Calculated properties

Task: estimate the r²SCAN, for the best-conducting or the mean polarisation result for CaZn2 (P63/mmc).
Answer: ħω_p of the lowest plasmon (most conductive polarisation or polarisation average) 11.45 eV

Q: What does r²SCAN, harmonic give for fluorite-type copper dialuminide?
A: The r2SCAN frequency of the lowest optical mode at Γ (negative values denote imaginary frequencies) is 269 cm^-1, the frequency of the top phonon branch at Γ at the r2SCAN level, ignoring LO-TO splitting is 291 cm^-1, the lowest cell-doubling phonon frequency (r2SCAN, negative if imaginary) is 113 cm^-1, the r2SCAN most negative phonon frequency (0 if no imaginary modes) is 0 cm^-1, the max. phonon freq. (r2SCAN) is 333 cm^-1 and the average phonon frequency (r2SCAN) is 232 cm^-1.